Calculated properties

We ran TASK on CaCoNiSi2 [Imma] and found that its density of states N(E) averaged over approximately EF ± 0.4 eV is 0.545 states/eV per atom.
When Sr2Cu2O5 [Pbam] (-3% uniaxial strain along [001], other dimensions held) is calculated with DFT (PBEsol), the density of states N(E) averaged over approximately EF ± 0.4 eV is 0.427 states/eV per atom, the elastic strain energy is 7.964 meV/atom and the axial stress under uniaxial loading (tensile positive) is -7.766 GPa.
When LaFe4Al8 [I4/mmm] (no spin) is calculated with LAK, the density of states N(E) averaged over approximately EF ± 0.4 eV is 0.889 states/eV per atom.
We ran vdW-DF-cx on Cu2ZnSnSeTe3 [Ama2] and found that its density of states N(E) averaged over approximately EF ± 0.4 eV is 0.169 states/eV per atom.
When WMoC [Pca21] (+1.6% uniaxial strain along [001]) is calculated with DFT (r2SCAN), the density of states N(E) averaged over approximately EF ± 0.4 eV is 0.501 states/eV per atom, the elastic strain energy is 3.833 meV/atom and the axial stress under uniaxial loading (tensile positive) is 6.176 GPa.
When Pd2AuMg [P42/mmc] is calculated with DFT (r2SCAN), the density of states N(E) averaged over approximately EF ± 0.4 eV is 0.274 states/eV per atom.
We ran DFT (PBEsol) on Cu9AuSn2 [P4/mmm] (on the lattice of Pd9AuSn2) and found that its density of states N(E) averaged over approximately EF ± 0.4 eV is 0.338 states/eV per atom.
When HfZrTaO6 [Cmcm] is calculated with MVS, the density of states N(E) averaged over approximately EF ± 0.4 eV is 0.542 states/eV per atom.
When Pd8Sn3 [C2/m] (+4.5% uniaxial strain along [100]) is calculated with MVS (remark: doubtful: the average over energy may be far from the value at the Fermi level itself, and can even change the other way), the density of states N(E) averaged over approximately EF ± 0.4 eV is 0.408 states/eV per atom.
We ran hybrid DFT (HSE06) on ordered Sc4Al0.5In0.5BiN2 [Imm2] (+2% biaxial strain in the (001) plane) and found that its density of states N(E) averaged over approximately EF ± 0.4 eV is 0.398 states/eV per atom.
When FeAl5 [P-62m] (spins ferromagnetic) is calculated with WC, the density of states N(E) averaged over approximately EF ± 0.4 eV is 0.495 states/eV per atom, the max. atomic spin moment ms is 0.001 μB and the spin polarization near EF is 7.08 %.
When CGe14Si [P3m1] is calculated with DFT (r2SCAN), the density of states N(E) averaged over approximately EF ± 0.4 eV is 0.061 states/eV per atom.
When PtPdCo6Si4 [Pm] is calculated with DFT (r2SCAN), the density of states N(E) averaged over approximately EF ± 0.4 eV is 0.479 states/eV per atom, the spin polarization near EF is -35.73 % and the max. atomic spin moment ms is 1.345 μB.
We ran HSEsol on Nb4Ru4CN3 [Pmm2] and found that its density of states N(E) averaged over approximately EF ± 0.4 eV is 0.356 states/eV per atom.
We ran DFT-LDA on Pd9HfPb2 [P-3m1] and found that its density of states N(E) averaged over approximately EF ± 0.4 eV is 0.238 states/eV per atom.
When ordered SnTaS0.5Se3.5 [P3m1] (-1.6% biaxial strain in the (0001) plane) is calculated with DFT-LDA, the density of states N(E) averaged over approximately EF ± 0.4 eV is 0.343 states/eV per atom.
When ordered VS0.8Se1.2 [P3m1] (-3.6% uniaxial strain along [1-100], other dimensions held) is calculated with HSE06+D3(BJ), the density of states N(E) averaged over approximately EF ± 0.4 eV is 0.396 states/eV per atom.
We ran DFT (r2SCAN) on Fe5Ni4Si3 [C2/m] and found that its density of states N(E) averaged over approximately EF ± 0.4 eV is 0.641 states/eV per atom, its spin polarization near EF is -36.43 % and its max. atomic spin moment ms is 2.659 μB.
We ran AM05 on ScMn3S4 [R-3m] and found that its density of states N(E) averaged over approximately EF ± 0.4 eV is 0.454 states/eV per atom and its max. atomic spin moment ms is 3.950 μB.
We ran BEEF-vdW on Magnéli phase Ti9O17 (+1% biaxial strain in the (010) plane) and found that its density of states N(E) averaged over approximately EF ± 0.4 eV is 0.560 states/eV per atom.
We ran DFT (PBEsol) on Sn5HgSe6 [C2/m] and found that its density of states N(E) averaged over approximately EF ± 0.4 eV is 0.278 states/eV per atom.
We ran DFT (PBEsol) on CrWN2 [R3m] (spins 120° spiral) and found that its density of states N(E) averaged over approximately EF ± 0.4 eV is 0.491 states/eV per atom and its max. atomic spin moment ms is 2.183 μB.
We ran WC on NiSiP2 [P-4m2] (C222 order) and found that its density of states N(E) averaged over approximately EF ± 0.4 eV is 0.407 states/eV per atom.
We ran DFT-LDA on InYS2 [Cmme] and found that its density of states N(E) averaged over approximately EF ± 0.4 eV is 0.203 states/eV per atom.